Simulation summary

We ran r²SCAN on NaCaPd₆ (P4/mmm, #123) and found that its shear modulus G is 35 GPa and its Young's modulus E is 96 GPa.
We ran r²SCAN on WRu₇ (P-6m2, #187) and found that its shear modulus G is 198 GPa and its Young's modulus E is 496 GPa.
When Th₁₀Pt₈Sn₅ (I4/mcm, #140) is calculated with r²SCAN, the shear modulus G is 37 GPa and the Young's modulus E is 99 GPa.
We ran r²SCAN+rVV10 on B4As3P (P63mc) and found that its shear modulus G is 147 GPa and its Young's modulus E is 333 GPa.
We ran r²SCAN on Sc₂Ti₆TaN₉ (P-31m, #162) and found that its shear modulus G is 191 GPa and its Young's modulus E is 467 GPa.
We ran r²SCAN on GaSiAs (Pmn2₁, #31) and found that its shear modulus G is 54 GPa and its Young's modulus E is 132 GPa.
We ran r²SCAN+rVV10 on Li₃Rh₄AgCd₄Sn₄ (P-42m, #111) and found that its shear modulus G is 33 GPa and its Young's modulus E is 89 GPa.
When HfNbC₂ (P4/nmm, #129) is calculated with r²SCAN, the shear modulus G is 208 GPa and the Young's modulus E is 498 GPa.
When CaThGeTe (P4/mmm, #123) is calculated with r²SCAN+rVV10, the shear modulus G is 39 GPa and the Young's modulus E is 97 GPa.
When GdPaO₄ (I4₁/amd, #141) is calculated with r²SCAN, the shear modulus G is 83 GPa and the Young's modulus E is 221 GPa.
When WRu₃ (P-6m2, #187) is calculated with r²SCAN, the shear modulus G is 144 GPa and the Young's modulus E is 377 GPa.
We ran r²SCAN on Ge7SiO16 (Pmmm) and found that its shear modulus G is 156 GPa and its Young's modulus E is 389 GPa.